First-principles data

amorphous phase of TiSi2O6, one Xe atom, guest stationary in the most stable position of one cell, its centre 3.02 Å from the nearest atom of the empty glass, nearest guest–host pair Xe–O at 3.22 Å by r²SCAN+rVV10 (remark: a learned potential made the glass) → maximum guest harmonic frequency in the frozen-host approximation 80 cm⁻¹, guest harm. vib. freq. (2nd highest, glass fixed) 50 cm⁻¹, 3rd highest harmonic normal-mode frequency of the gas species with the glass network fixed 40 cm⁻¹